First-principles data

r2SCAN+rVV10 predicts that KTl15Bi4 (No. 123) has a ratio of the second-greatest to the greatest of the three principal plasma energies of 1, a share of sunlight that a flat surface absorbs of 28 %, a transmittance of daylight through a film 200 nm thick of 0.00 %, a plasmonic quality −ε1/ε2 at 555 nm of 0.80, a reflectance at 555 nm of 70 % and a contrast of the reflectance between polarisations at 555 nm of 3 points.
r2SCAN predicts that Li5Ge3 (No. 193) has a ratio of the second-greatest to the greatest of the three principal plasma energies of 0.59, a share of sunlight that a flat surface absorbs of 37 %, a transmittance of daylight through a film 10 nm thick of 25 %, a plasmonic quality −ε1/ε2 at 532 nm of 0.60, a reflectance at 532 nm of 61 % and a contrast of the reflectance between polarisations at 532 nm of 26 points.
r2SCAN+rVV10 gives Zr6BeAl3C8 (No. 6) a ratio of the second-greatest to the greatest of the three principal plasma energies of 0.99, a share of sunlight that a flat surface absorbs of 55 %, a transmittance of daylight through a film 10 nm thick of 54 %, a plasmonic quality −ε1/ε2 at 633 nm of 0.12, a reflectance at 633 nm of 43 % and a contrast of the reflectance between polarisations at 633 nm of 28 points.
r2SCAN predicts that CaMgAu4 (No. 216) has a ratio of the second-greatest to the greatest of the three principal plasma energies of 1, a share of sunlight that a flat surface absorbs of 30 %, a transmittance of daylight through a film 10 nm thick of 34 %, a plasmonic quality −ε1/ε2 at 633 nm of 0.71, a reflectance at 633 nm of 63 % and a contrast of the reflectance between polarisations at 633 nm of 0 points.
r2SCAN gives Li3Ti4O8 (R-3m) (remark: only rough, in a semimetal) a ratio of the second-greatest to the greatest of the three principal plasma energies of 0.79.
r2SCAN gives Sr2RhCd (No. 225) a ratio of the second-greatest to the greatest of the three principal plasma energies of 1, a share of sunlight that a flat surface absorbs of 38 %, a transmittance of daylight through a film 10 nm thick of 42 %, a plasmonic quality −ε1/ε2 at 633 nm of 0.83, a reflectance at 633 nm of 64 % and a contrast of the reflectance between polarisations at 633 nm of 0 points.
r2SCAN gives PrRh2SbN (No. 63) a ratio of the second-greatest to the greatest of the three principal plasma energies of 0.98, a share of sunlight that a flat surface absorbs of 48 %, a transmittance of daylight through a film 10 nm thick of 29 %, a plasmonic quality −ε1/ε2 at 800 nm of 0.00, a reflectance at 800 nm of 52 % and a contrast of the reflectance between polarisations at 800 nm of 12 points.
r2SCAN predicts that ErSiS (No. 156) has a ratio of the second-greatest to the greatest of the three principal plasma energies of 1, a share of sunlight that a flat surface absorbs of 44 %, a transmittance of daylight through a film 10 nm thick of 74 %, a plasmonic quality −ε1/ε2 at 633 nm of 0.60, a reflectance at 633 nm of 41 % and a contrast of the reflectance between polarisations at 633 nm of 16 points.
r2SCAN gives Zr9S2 (P21/c) a ratio of the second-greatest to the greatest of the three principal plasma energies of 0.93, a share of sunlight that a flat surface absorbs of 40 %, a transmittance of daylight through a film 10 nm thick of 20 %, a plasmonic quality −ε1/ε2 at 633 nm of 0.04, a reflectance at 633 nm of 58 % and a contrast of the reflectance between polarisations at 633 nm of 2 points.
r2SCAN gives Na4Cu2GeSbS2 (I4/mmm) a ratio of the second-greatest to the greatest of the three principal plasma energies of 1, a share of sunlight that a flat surface absorbs of 49 %, a transmittance of daylight through a film 10 nm thick of 70 %, a plasmonic quality −ε1/ε2 at 633 nm of 0.67, a reflectance at 633 nm of 52 % and a contrast of the reflectance between polarisations at 633 nm of 49 points.
r2SCAN+rVV10 gives Tl2CdTaS2 (No. 160) a ratio of the second-greatest to the greatest of the three principal plasma energies of 1, a share of sunlight that a flat surface absorbs of 36 %, a transmittance of daylight through a film 10 nm thick of 47 %, a plasmonic quality −ε1/ε2 at 633 nm of 0.99, a reflectance at 633 nm of 62 % and a contrast of the reflectance between polarisations at 633 nm of 51 points.
r2SCAN gives Ag3In8Ga (C2) a ratio of the second-greatest to the greatest of the three principal plasma energies of 0.94, a share of sunlight that a flat surface absorbs of 20 %, a transmittance of daylight through a film 10 nm thick of 14 %, a plasmonic quality −ε1/ε2 at 633 nm of 1.13, a reflectance at 633 nm of 81 % and a contrast of the reflectance between polarisations at 633 nm of 4 points.
r2SCAN predicts that BaY3Te4 (No. 166) has a ratio of the second-greatest to the greatest of the three principal plasma energies of 1, a share of sunlight that a flat surface absorbs of 50 %, a transmittance of daylight through a film 200 nm thick of 8 %, a plasmonic quality −ε1/ε2 at 555 nm of 0.00, a reflectance at 555 nm of 8 % and a contrast of the reflectance between polarisations at 555 nm of 1 points.
r2SCAN gives MgScTi6N8 (No. 225) a ratio of the second-greatest to the greatest of the three principal plasma energies of 1, a share of sunlight that a flat surface absorbs of 40 %, a transmittance of daylight through a film 200 nm thick of 1 %, a plasmonic quality −ε1/ε2 at 555 nm of 0.00, a reflectance at 555 nm of 17 % and a contrast of the reflectance between polarisations at 555 nm of 0 points.
r2SCAN gives BaPd2Al2 (I4/mmm) a ratio of the second-greatest to the greatest of the three principal plasma energies of 1, a share of sunlight that a flat surface absorbs of 30 %, a transmittance of daylight through a film 10 nm thick of 51 %, a plasmonic quality −ε1/ε2 at 633 nm of 1.25, a reflectance at 633 nm of 73 % and a contrast of the reflectance between polarisations at 633 nm of 8 points.
r2SCAN+rVV10 gives CsCl-type LiHg (Pm-3m) a ratio of the second-greatest to the greatest of the three principal plasma energies of 1, a share of sunlight that a flat surface absorbs of 19 % and a transmittance of daylight through a film 10 nm thick of 23 %.